Calculated properties

When the asymmetric 26.5° grain boundary (7 -12 4)/(-13 -6 2) (Σ19) in fcc Ir is calculated with r2SCAN (remark: not checked against measurements), the grain boundary energy is 2.09 J m⁻².